Computed values

I atom transfer from adsorbed WO₂I to the Si-terminated (112) surface of tetragonal WSi₂, leaving WO₂*
functional: rev-vdW-DF2
W-I bond length in the transition state (breaking bond): 3.32 angstrom
TS imaginary mode frequency with a frozen slab (absolute value): 27 cm-1
Bader charge on the adsorbate in the transition state (net): -1.77 e
ZPE difference between transition state and initial state: -0.01 eV

loss of one I atom from adsorbed WO₂I₂ to the W(110) surface, leaving WO₂I* and I*
functional: rev-vdW-DF2
W-I bond length in the transition state (breaking bond): 3.43 angstrom
TS imaginary mode frequency with a frozen slab (absolute value): 43 cm-1
Bader charge on the adsorbate in the transition state (net): -1.57 e
ZPE difference between transition state and initial state: -0.01 eV